Simulation summary

| crystal | case | functional | remark | result |
|---|---|---|---|---|
| β-Si₃N₄(0001) with NH₂ at 6.0 × 10¹⁴ cm⁻² and NH at 6.0 × 10¹⁴ cm⁻² | reaction Al-N-H* + Ti(NMe2)4 → Al-N-Ti(NMe2)3* + HNMe2 (next cycle's ligand exchange; following N-H* + AlMe3 → N-AlMe2* + CH4 and then N-AlMe2* + NH3 → N-AlMe(NH2)* + CH4 and then N-AlMe(NH2)* + NH3 → N-Al(NH2)2* + CH4; the grafted Al is bonded to one N and two NH2 of the surface), periodic cell with a 1.50 nm² cross section | HSE06-D3(BJ)//r2SCAN+rVV10 | not checked against measurements | E_ads before reaction (negative = bound) -0.86 eV; final-state energy with the by-product desorbed, referenced to the isolated reactants -0.59 eV; ΔE (separated reactants → adsorbed products, before desorption) -0.87 eV; desorption energy of the gaseous byproduct 0.28 eV |
| α-cristobalite SiO₂(101) terminated by 4.9 non-geminal single silanol groups per nm² | reaction O-Ni(C5H5)* + HCOOH → O-Ni(O2CH)* + CpH (co-reactant's ligand exchange; following O-H* + NiCp2 → O-Ni(C5H5)* + CpH; the grafted Ni is bonded to one O of the surface), 1.63 nm² slab cell | ωB97M-V//r2SCAN+rVV10 | not checked against measurements | reactant adsorption energy (negative if bound) -0.91 eV; energy change on going from the separated reactants to the separated products 0.65 eV; E_rxn at the most stable site found (separated products vs. separated reactants) -0.08 eV; reaction energy ΔE, separated reactants → adsorbed products (before desorption) -0.15 eV; desorption energy E_des (gaseous product) 0.80 eV |